## HfPbS3 (Pnma)
r2SCAN results
net moment: 0.0 μB/atom

## GaFe2Mn3Ge2 (Cmcm)
r2SCAN results
volume: 14 Å³/atom

## GaHgCa2 (Fm-3m)
r2SCAN results
volume: 25 Å³/atom

## Sc2C3(110) slab (I4/mmm)
r2SCAN results
work function: 2.6 eV